First-principles data

When the (101) facet of tetragonal Ag2GaAlS4 [No. 82] (Ag termination above S, Ag, S and Ga, from the bulk band edges) is calculated with DFT (r2SCAN), the IP is 5.9 eV.